First-principles data

Pt_Ge in Ge was studied in HSE06, where its r_min(Pt–Ge), charge state q = 0 equals 2.37 Å, its off-centre displacement of the Pt atom at charge 0 equals 0.20 Å, its r_min(Pt–Ge), charge state q = -1 equals 2.37 Å, its off-centre displacement of the Pt atom at charge -1 equals 0.16 Å, its r_min(Pt–Ge), charge state q = -2 equals 2.36 Å and its off-centre displacement of the Pt atom at charge -2 equals 0.07 Å.